Calculated properties

## Rb2Pt3S4 (space group Fmmm), O substituting for S, 1 in 16
SCAN+rVV10 results
remark: doubtful: it includes the strain energy of another functional's geometry
substitutional energy: 0.24 eV

## TaIrNiZn (space group I-4m2), Pt substituting for Ir, 1 in 8
r²SCAN+rVV10 results
remark: doubtful: it includes the strain energy of another functional's geometry
substitutional energy: 0.20 eV

## rhombohedral Ag3SbSe3 (space group No. 148), bismuth-for-antimony substitution (Bi_{Sb}), 1 out of 4
PET-OMAD-S+D3(BJ) (machine-learned potential) results
remark: doubtful: it relaxed to a cell whose proportions differ from the given one's by over 8%
substitutional energy: -0.36 eV

## orthorhombic AlBNP (space group No. 26), gallium-for-boron substitution (Ga_{B}), 1 out of 8
r²SCAN+SOC results
substitutional energy: 0.22 eV

## rhombohedral CoNi2Sn4 intermetallic (space group No. 166), iron-for-nickel substitution (Fe_{Ni}), 1 out of 8
MACE-MPA-0 (machine-learned potential) results
substitutional energy: 0.86 eV

## Sc3In3Ga2N8 (space group P2/m), Sn substituting for Ga (site 2 of 2), 1 in 4
DFT-LDA results
remark: doubtful: it includes the strain energy of another functional's geometry
substitutional energy: 1.33 eV

## double perovskite Ba2CaReO6 (space group No. 87), technetium-for-rhenium substitution (Tc_{Re}), 1 out of 4
rMS-RPBEl results
remark: doubtful: it includes the strain energy of another functional's geometry
substitutional energy: 0.26 eV

## monoclinic Mg3Pb5S7Se (space group No. 8), chlorine-for-sulfur substitution (Cl_{S}) (site 7 of 7), 1 out of 21
PET-OMat-S (machine-learned potential) results
substitutional energy: -0.71 eV

## tetragonal SrAcO2I (space group No. 107), sulfur-for-iodine substitution (S_{I}), 1 out of 5
r2SCAN meta-GGA results
substitutional energy: 2.54 eV

## Cu3AsSe4 (space group I-42m), Ir substituting for Cu (site 2 of 2), 1 in 12
r2SCAN meta-GGA results
substitutional energy: 1.22 eV

## hexagonal Cd3SSeTe (space group No. 186), phosphorus-for-sulfur substitution (P_{S}), 1 out of 6
r²SCAN+rVV10 results
remark: doubtful: it includes the strain energy of another functional's geometry
substitutional energy: 2.18 eV

## tetragonal Mg5Rh4Bi intermetallic (space group No. 123), iron-for-rhodium substitution (Fe_{Rh}) (14-fold site), 1 out of 16
r2SCAN meta-GGA results
substitutional energy: 0.98 eV

## Ga3AlPSb3 (space group Amm2), Ge substituting for Sb (next to 4 Ga), 1 in 12
r²SCAN+SOC results
substitutional energy: 0.53 eV

## monoclinic Cu2HgSiS3Te (space group No. 8), gallium-for-silicon substitution (Ga_{Si}), 1 out of 4
HSE06 hybrid DFT results
remark: doubtful: a missing or small moment may come from starting with too little spin, or none
substitutional energy: 0.39 eV

## tetragonal Pt2NiZn intermetallic (space group No. 123), copper-for-nickel substitution (Cu_{Ni}), 1 out of 8
r2SCAN meta-GGA results
remark: doubtful: the cells may be in different spin or electronic states, so their differences needn't come from the stated change
substitutional energy: -0.99 eV

## rocksalt TaC (space group No. 225), rhenium-for-tantalum substitution (Re_{Ta}), 1 out of 16
HSE06 hybrid DFT results
remark: doubtful: it includes the strain energy of another functional's geometry
substitutional energy: 3.03 eV

## cubic Pd7In intermetallic (space group No. 225), silver-for-indium substitution (Ag_{In}), 1 out of 4
r²SCAN+SOC results
substitutional energy: 1.84 eV

## Pb3Sn3S4Se2 (space group P-1), Ga substituting for Sn (next to 3 S and 3 Se), 1 in 9
rSCAN results
remark: doubtful: it includes the strain energy of another functional's geometry
substitutional energy: 0.46 eV

## Cd2STe (space group P3m1), Sb substituting for S (site 2 of 3), 1 in 9
PET-MAD-S 1.6 (machine-learned potential) results
substitutional energy: 1.85 eV

## Pt2Zn3Sn2 (space group P63/mmc), Mg substituting for Sn, 1 in 12
PET-OMat-S (machine-learned potential) results
substitutional energy: -0.41 eV

## LiBiF4 (space group I41/a), O substituting for F, 1 in 16
SevenNet-0 (machine-learned potential) results
substitutional energy: 3.24 eV

## NaTlCdTe2 (space group C2/m), Li substituting for Cd, 1 in 6
DFT (PBEsol) results
substitutional energy: -0.35 eV

## monoclinic Sn2PtSe6 (tin platinum selenide) (space group No. 12), bismuth-for-selenium substitution (Bi_{Se}) (next to 1 Pt and 2 Sn), 1 out of 18
rVV10 results
remark: doubtful: it relaxed to a cell whose proportions differ from the given one's by over 8%
substitutional energy: 0.90 eV

## tetragonal RbCuC2 (rubidium copper carbide) (space group No. 131), strontium-for-rubidium substitution (Sr_{Rb}), 1 out of 8
N12 results
remark: doubtful: it includes the strain energy of another functional's geometry
substitutional energy: -0.05 eV